DFT results

When Cu3Au-type Ni3In (under uniaxial strain of +2% in the [110] direction) is calculated with PBEsol, the softest optical mode frequency at q = 0 (negative if unstable) is 124.4 cm^-1. We ran rVV10 on hexagonal VWSe2Te2 (#187) and found that its E_f is -0.30 eV per atom. We ran HSE06 on MnFe2Sn (Fm-3m) (remark: not the ground state; doubtful; without LO-TO splitting) and found that its maximum zone-center phonon frequency (no LO-TO splitting) is 236 cm^-1. When rhombohedral Ta2CSe2 (#166) is calculated with rVV10, the average DOS within approximately ±0.2 eV of the Fermi level is 0.200 states/eV per atom. When tetragonal Co2PtNiAl2 (#99) is calculated with PBEsol, the softest optical mode frequency at q = 0 (negative if unstable) is 114.1 cm^-1. We ran PBEsol on cubic Ir4Sn3Pb5 (#215) and found that its volume is 23.0 Å^3/atom. We ran PBEsol on rhombohedral Pb4SnS4Se (#166) and found that its volume is 25.8 Å^3/atom. When orthorhombic In4AlP2N3 (#44) is calculated with PET-MAD-S 1.6 (machine-learned potential), the volume is 18.0 Å^3/atom.